DFT results

Within PBEsol, HfC (hafnium(IV) carbide) (I4/mmm, #139) is found to have a DOS near EF (about ±0.4 eV) of 0.149 states/eV per atom, a Drude plasma energy ħω_p averaged over directions of 3.501 eV, a Drude ħω_p (ab-plane component) of 3.508 eV, an intraband plasma energy for polarisation parallel to the c axis of 3.485 eV, a directionally averaged resistivity–mean free path product of 27.82 10⁻¹⁶ Ω m² and a product of resistivity and electron mean free path in the ab plane of 27.50 10⁻¹⁶ Ω m².